Computed values

DFT-r2SCAN gives alpha-Sn (space group Fd-3m) a N(E) within ~0.2 eV of E_F of 0.025 states/eV per atom.